Task: estimate the r2SCAN+U result for BNiO4Y (space group No. 1).
Answer: magnetic moment 0.00 μ_B/atom

Q: What does r2SCAN+U give for Co2O5V (space group No. 15)?
A: The average volume per atom is 11.9 Å^3/atom.

Task: estimate the r²SCAN result for HfNb3Fe3RuAl16 (space group P4mm).
Answer: average volume per atom 15.0 Å^3/atom

Task: estimate the HSE result for HgIn4Se9Zn2 (space group No. 5).
Answer: theoretical minimum vertical gap between the valence and conduction bands 1.69 eV